Calculated properties

Crystal & Space group & System & Method & Remark & Result \\
\hline
Co$_2$Ir & P-3m1 & uniaxial strain ∥ [0001]: +2.4% & LDA & not the ground state & mean density of states in a window of roughly ±0.2 eV centred on E$_F$ 1.420 states/eV per atom; mean Fermi velocity ⟨v$_F$⟩ 3.037 10⁵ m/s; spin polarization ratio near the Fermi energy -10.67 %; largest atomic spin magnetic moment 1.435 μB; total energy per atom referenced to zero strain 9.095 meV atom⁻¹; σ (uniaxial, tension positive) 10.54 GPa \\
Cu$_2$O$_4$SnZn & P-3m1 & ε$_{biax}$ = +0.75% in the (0001) plane & AM05 & - & mean density of states in a window of roughly ±0.2 eV centred on E$_F$ 0.583 states/eV per atom; largest atomic spin magnetic moment 0.000 μB \\